Simulation summary

r²SCAN+rVV10 run on Ge1 In2 Mg1 N4 (I4̄2m, tetragonal), temperature: 900 finished: c-axis κ_lat at 900 K from first-principles Boltzmann transport (r²SCAN) = 15.72 W m-1 K-1